DFT results

rev-vdW-DF2 run on ZrSiC2 in Pmm2, No. 25 (remark: doubtful) finished: ⟨vF⟩ = 5.709 10⁵ m/s
PBEsol run on AuNiAl2 in P3m1 (remark: doubtful) finished: ⟨vF⟩ = 5.916 10⁵ m/s
HSE06 run on ZrPo in P6_3/mmc, No. 194, +1% uniaxial strain along [1-100] (remark: doubtful) finished: ⟨vF⟩ = 4.148 10⁵ m/s
PBEsol run on Cu3Au-type PtCu3, +2% biaxial strain in the (110) plane (remark: doubtful) finished: ⟨vF⟩ = 5.109 10⁵ m/s
LDA run on cubic ZrPt3 (remark: doubtful) finished: ⟨vF⟩ = 3.842 10⁵ m/s
LDA run on Pd2NiSn in P4/mmm, No. 123 finished: ⟨vF⟩ = 1.730 10⁵ m/s
SOGGA run on Al in P6/mmm (remark: doubtful) finished: ⟨vF⟩ = 13.89 10⁵ m/s
LDA (VWN) run on CrAl2 in P6/mmm, No. 191 (remark: doubtful) finished: ⟨vF⟩ = 2.288 10⁵ m/s
vdW-DF3-opt2 run on HfAuCuIn in F-43m (remark: doubtful) finished: ⟨vF⟩ = 6.974 10⁵ m/s
rev-vdW-DF2 run on InBi in P-6m2, No. 187, +1% uniaxial strain along [0001] finished: ⟨vF⟩ = 9.243 10⁵ m/s
vdW-DF-C09 run on L12 VRh3, -1.6% biaxial strain in the (001) plane finished: ⟨vF⟩ = 4.914 10⁵ m/s, E(ε) − E(0) = 10.66 meV per atom, mean in-plane stress (negative in compression) = -8.378 GPa
WC run on L12-ordered AgCu3 (remark: doubtful) finished: ⟨vF⟩ = 8.806 10⁵ m/s
r2SCAN run on NbPt3 in I4/mmm, +2.4% biaxial strain in the (001) plane, other dimensions held finished: ⟨vF⟩ = 4.611 10⁵ m/s, E(ε) − E(0) = 30.72 meV per atom, mean in-plane stress (negative in compression) = 12.55 GPa
HSE06+D3(BJ) run on HgSbAs in P3m1, No. 156 (remark: doubtful) finished: ⟨vF⟩ = 9.580 10⁵ m/s
BLYP run on WC in P63/mmc (remark: doubtful) finished: ⟨vF⟩ = 3.350 10⁵ m/s
HSE06 run on Cu3Li in Pm-3m (remark: doubtful) finished: ⟨vF⟩ = 10.46 10⁵ m/s
BEEF-vdW run on L12 VPd3 (remark: doubtful) finished: ⟨vF⟩ = 2.118 10⁵ m/s
LDA run on delta-TaN in Fm-3m (remark: doubtful) finished: ⟨vF⟩ = 9.880 10⁵ m/s
r²SCAN+SOC run on Ti3Sn in Pm-3m, No. 221 (remark: doubtful) finished: ⟨vF⟩ = 1.856 10⁵ m/s
TPSS run on omega-phase Ti, -0.5% uniaxial strain along [0001] finished: ⟨vF⟩ = 2.177 10⁵ m/s, E(ε) − E(0) = 0.244 meV per atom, uniaxial normal stress (compression negative) = -1.285 GPa
WC run on L12 Pt3Ag in Pm-3m, No. 221, +0.5% uniaxial strain along [110] finished: ⟨vF⟩ = 4.186 10⁵ m/s
LDA run on AuCuIn2 in P3m1 (remark: doubtful) finished: ⟨vF⟩ = 8.209 10⁵ m/s
PBEsol+SOC run on Sr2CoGe in R3m, No. 160, +1% uniaxial strain along [0001] (remark: doubtful) finished: ⟨vF⟩ = 2.549 10⁵ m/s
PBEsol run on NaDyO2 in R-3m finished: ⟨vF⟩ = 0.500 10⁵ m/s, spin polarisation of the electronic states near the Fermi level = -100 %, largest local spin magnetic moment μ_spin = 4.811 μ_B